formula  system  functional  smallest In-Ir spacing around the In solute [Å]  q_Bader of the In solute [e]  Voronoi volume of the In solute [Å^3]
In segregated at the Σ5 (310)[001] symmetric tilt grain boundary in fcc Ir  solute at its minimum-energy site, area per solute 0.94 nm²  r2SCAN  2.75  1.03  17.9